First-principles data

At the HSE06 + transition-state theory with r²SCAN prefactors level, interstitial H in non-crystalline In-W oxide of metal ratio In:W = 14:1 (mean over samples) (remark: a learned potential made the glass; the activation energy is too high, to judge by measurements on In-Ga-Zn oxides) shows an E_a from an Arrhenius fit of the defect diffusivity over 100–400 °C, charge state +1 of 1.23 eV.

According to HISS + transition-state theory with r²SCAN prefactors, H_i in a-InGaSnZnO (In:Ga:Sn:Zn = 2:1:1:2) (145-atom sample no. 5) (remark: a learned potential made the glass; the activation energy is too high, to judge by measurements on In-Ga-Zn oxides) has an E_a from an Arrhenius fit of the defect diffusivity over 100–400 °C, charge state +1 of 1.53 eV and a log₁₀(D₀ / cm² s⁻¹) for charge state +1, 100–400 °C of -0.4.

At the HISS + transition-state theory with r²SCAN prefactors level, H interstitial in amorphous In-Sn-Zn-O (In:Sn:Zn = 3:1:2) (145-atom sample no. 2) (remark: a learned potential made the glass; the activation energy is too high, to judge by measurements on In-Ga-Zn oxides) shows an E_a from an Arrhenius fit of the defect diffusivity over 100–400 °C, charge state +1 of 1.01 eV and a log₁₀(D₀ / cm² s⁻¹) for charge state +1, 100–400 °C of -2.3.

According to DD-PBE0 + transition-state theory with r²SCAN prefactors, interstitial H in non-crystalline In-Hf oxide of metal ratio In:Hf = 5:1 (155-atom sample no. 5) (remark: a learned potential made the glass; the activation energy is too high, to judge by measurements on In-Ga-Zn oxides) has an E_a from an Arrhenius fit of the defect diffusivity over 100–400 °C, charge state +1 of 1.01 eV and a log₁₀(D₀ / cm² s⁻¹) for charge state +1, 100–400 °C of -1.5.

At the HSE06 (relaxed in HSE06) + transition-state theory with r²SCAN prefactors level, H interstitial in amorphous In-Al-Zn-O (In:Al:Zn = 3:1:2) (154-atom sample no. 2) (remark: a learned potential made the glass; the activation energy is too high, to judge by measurements on In-Ga-Zn oxides) shows an E_a from an Arrhenius fit of the defect diffusivity over 100–400 °C, charge state +1 of 1.35 eV and a log₁₀(D₀ / cm² s⁻¹) for charge state +1, 100–400 °C of -0.9.

At the HISS + transition-state theory with r²SCAN prefactors level, interstitial H in amorphous In-Ge oxide (In:Ge = 5:1) (155-atom sample no. 5) (remark: a learned potential made the glass; the activation energy is too high, to judge by measurements on In-Ga-Zn oxides) shows an E_a from an Arrhenius fit of the defect diffusivity over 100–400 °C, charge state +1 of 1.26 eV and a log₁₀(D₀ / cm² s⁻¹) for charge state +1, 100–400 °C of -2.1.

According to HSE06 + transition-state theory with r²SCAN prefactors, interstitial H in amorphous SnO2 (156-atom sample no. 4) (remark: a learned potential made the glass; the activation energy is too high, to judge by measurements on In-Ga-Zn oxides) has an E_a from an Arrhenius fit of the defect diffusivity over 100–400 °C, charge state +1 of 1.20 eV and a log₁₀(D₀ / cm² s⁻¹) for charge state +1, 100–400 °C of -1.8.